DFT results

Within HSEsol, NiAs-type MgTe [P6_3/mmc] is found to have a formation energy of -1.01 eV atom⁻¹. Measurements on MgTe (phase not stated) find a formation enthalpy of -50 kcal/mol, or -1.08 eV/atom (298 K).
ordered Cs0.5K0.5InSb4 [C2] was studied in phonons at Γ and the response to a field (r2SCAN+rVV10), where its static permittivity entered in the AMSET transport calculation equals 13.2 and its effective polar-mode energy Epo equals 12 meV.
Within r2SCAN, Y2O2(CO3) [Cmcm] is found to have a formation energy of -3.06 eV atom⁻¹.
Within r2SCAN+rVV10, LiMg2Ga2AlTe5 [Cmcm] is found to have a ρ_calc of 4.22 g/cm^3 and an E_coh per atom of 3.20 eV atom⁻¹.